| compound | system | method | remark | segregation energy relative to a substitutional site in bulk Mo (negative = favorable segregation) [eV] |
|---|---|---|---|---|
| Nb at the Σ7 (321)[1̄11] STGB of bcc Mo | substituting for Mo 0.8 Å from the boundary plane, one solute atom per 0.93 nm² | r2SCAN | this method missed its lab check | 0.05 |